Crystal & Symmetry & System & Method & Remark & Result \\
\hline
clean (10-10) facet of GaN & - & ordered monolayer of the carboxylic acid C8H8O2 (R-COOH → RCOO* + H*, R = benzyl, H* on a surface anion) & r²SCAN+rVV10 on rev-vdW-DF2 geometries & this kind of calculation missed its lab check & grafting density giving the lowest per-molecule energy (of 2.43, 3.04 and 4.06) 2.43 molecules/nm² \\
bare Ge(100), with buckled dimers (p(2×2)) & - & Se atom (in HSe; bonded to H, and to Ge of the surface) of reacted H2Se (split into HSe (on Ge) and H (on Ge)), coverage 0.78 per nm² & r²SCAN on r²SCAN+rVV10 geometries & other products may be lower & Bader charge on Se in the ground state -0.24 e; net Bader charge of the core-ionized selenium atom, core-hole charge included -0.04 e; adsorbate Bader electron gain in the core-hole state (overstates charge transfer) 0.48 \\
diamond (111) (H-terminated apart from the reacting site) & - & reaction H(g) + SiH2Cl* → SiH2* + HCl(g) (abstraction by a radical) at a surface C atom, co-adsorbed H on an adjacent C, slab supercell with 0.88 nm² surface area per side & HSE06-D3(BJ)//r²SCAN+rVV10 & not checked against measurements & ΔE_ads before reaction (negative if bound) -0.03 eV; ΔE_rxn from the separated reactants to the separated products 0.02 eV; ΔE_rxn from the separated reactants to the adsorbed products, prior to desorption -0.14 eV; energy cost of desorbing the gaseous product from the surface 0.16 eV \\
amorphous In-Ga mixed oxide with a molar In-to-Ga ratio of 2:1 & - & O atom (bonded to 1 In and 2 Ga; 3.17 Å from the defect) at interstitial H (charge -1; as H on metal; nearest metals In at 1.9 Å, In at 1.9 Å, Ga at 2.6 Å, In at 3.2 Å and Ga at 3.3 Å) & DFT (r2SCAN) & such values missed their lab check; a learned potential made the glass; usually not the lowest form at this charge; includes a lasting rearrangement of the glass & ¹⁷O NMR quadrupolar coupling parameter C_Q 5.21 MHz; EFG asymmetry parameter η 0.68 \\
amorphous Al2O3 on amorphous SiO2 & - & O atom (bonded to 2 Si at 1.59 to 1.62 Å with an angle of 143°; 3.4 Å from the defect's centre; 1.0 Å into the amorphous SiO2 from the interface) at interstitial H (charge +1; 2.3 Å into the amorphous SiO2 from the interface) in a stack & hybrid DFT (HSE06) & one small model of the interface; includes a wider rearrangement of the stack & q_O (IAO, ground state) -0.91 e \\
In/La co-doped zinc-blende AlN (12.5% In and 12.5% La, as fractions of cation sites) & - & no applied stress, one SQS realization with cell contents Al36In6La6N48 & HSE06 on r²SCAN+rVV10 geometries & this method missed its lab check & calculated band gap (counting any defect levels) 3.14 eV \\
CH3–Si(111) with 100% coverage of the atop sites & - & surface C atom (bonded to 3 H, and to C of the adsorbate; 2.5 Å above the adsorbate-free surface's top heavy atom) beside reacted C2H4 (turned into C3H7 (with CH3 from the slab, on Si)), coverage 0.87 × 10¹⁴ cm⁻² & r²SCAN on r²SCAN+rVV10 geometries & other products may be lower & Bader charge on C in the ground state 0.03 e; net Bader charge of the core-ionized carbon atom, core-hole charge included -1.09 e \\
MgZn3Se4 & P-43m & Mo on Zn's site, an ordered alloy, in the growth that favours it most, with chemical potentials relative to the elements of 0 eV for Mo and -0.58 eV for Zn & r²SCAN with HSE06 band edges & an unsure finite-size correction; not checked against measurements & E_f(q = +3, E_F = E_VBM) 0.46 eV \\
β-Si3N4(0001) with 6.0 F and 6.0 NH per nm² & - & reaction Si* + F* + CF3COOH(g) → Si(CF3COO)* + HF(g) at a top Si atom (originally bonded to 3 N and 1 F), 1.50 nm² cell & RPBE//r²SCAN+rVV10 & not checked against measurements & energy change on ligand uptake 0.81 eV \\
gas-phase dissociative electron attachment e⁻ + LaCl3(NCMe) → LaCl2(NCMe) + Cl⁻ & - & NCMe: acetonitrile & CCSD(T)//ωB97X-D3(BJ) & not checked against measurements & 0 K thermochemical threshold energy 1.59 eV \\
amorphous In-Zn mixed oxide with a molar In-to-Zn ratio of 1:3 & - & O atom (bonded to 1 In and 3 Zn; 3.72 Å from the defect) at interstitial H (charge -1; as a hydroxyl; nearest metals Zn at 2.3 Å, Zn at 2.4 Å, Zn at 2.5 Å, Zn at 2.5 Å and Zn at 2.5 Å) & DFT (r2SCAN) & such values missed their lab check; a learned potential made the glass; it may ionize in a larger cell; metals trap two of the electrons, and in HSE06 such forms are almost never as stable as charge +1 & ¹⁷O NMR quadrupolar coupling parameter C_Q 2.81 MHz; EFG asymmetry parameter η 0.52 \\
clean rutile GeO2(110) slab & - & ordered monolayer of the phosphonic acid C4H11O3P (R-PO(OH)2 → RPO3H* + H*, R = butyl, H* on a surface anion), packing density 2.8 molecules/nm², 1 per supercell & BEEF-vdW on rev-vdW-DF2 geometries & this kind of calculation missed its lab check; sensitive to the slab's thickness; such changes were mostly too negative & work function change upon coating (vacuum level shift, no band bending) -2.31 eV \\
rhombohedral Sb2Te3 & R-3m & Ni replacing Sb & r²SCAN+rVV10 & - & number of singly occupied orbitals in the -1 charge state 2; number of singly occupied orbitals in the -3 charge state 0.0; m_loc(Ni), q = -1, PAW-sphere projection 1.21 μB \\
cubic ZnS (F-43m) doped with Br on 3.12% of the S sites (8.0×10²⁰ cm⁻³) & - & periodically repeated neutral dopants, lattice constants fixed at the undoped r2SCAN values, no SOC & HSE06 on r²SCAN geometries & this method missed its lab check; the sampled k-points may miss some valleys & m*_opt (electrons) 0.422 mₑ; ħω_p 1.61 eV \\
P substituting for Ru at the Σ3 (112)[1-10] symmetric tilt grain boundary in RuAl with the CsCl structure & - & Ru substitutional site, 1.3 Å off the boundary plane, 1 solute/0.87 nm² & DFT (r2SCAN) & not checked against measurements; the host has moments that may be an artifact & solute segregation energy, referenced to a substitutional site in bulk RuAl (negative values favour segregation) -0.93 eV \\
TaF5 + Ga(CH3)3 → Ta(CH3)F4 + Ga(CH3)2F (gas-phase ligand exchange) & - & - & ωB97X-D3(BJ) & - & Ta–C internuclear separation for the new bond in the first-listed product 2.12 angstrom; BO_Mayer(Ta–C) of the new bond in product 1 1.10; partial atomic charge (Hirshfeld) on Ta in product 1 0.94 e; r(Ga–F) for the bond formed in the second product 1.78 angstrom; MBO(Ga–F) for the new bond in the second product 0.93; charge on the gallium centre in the second product by Hirshfeld partitioning 0.59 e \\